Simulation summary

Crystal  Theory  Result
AlPO<sub>4</sub> with the CAN topology at 380 K and 8 bar  PBE-D3(BJ)  framework energy relative to the quartz phase 10.4 kJ/mol per T
surface with HO–Si(O)(O)–Si–F dimers under +0.5% strain  DFT-PBE  sum of the strain and steric energies 0.63 eV per dimer; E<sub>ion</sub> 5.30 eV